First-principles data

r2SCAN predicts that the (010) face of OPa$_3$ (space group Immm) has a surface energy σ of 1.48 J m-2.
r2SCAN predicts that the (100) surface of Lu2Hf3 (space group Cmcm) has a surface energy σ of 0.97 J m-2.